Simulation summary

crystal & symmetry & system & functional & volume [Å³/atom] \\
\hline
MoVS4 & P-6m2, #187 & ε_biax = +0.5% in the (0001) plane & PBE+D3(BJ) & 17.0 \\
ordered ZnS0.75Se0.25 & P3m1, #156 & - & LDA+U & 19.4 \\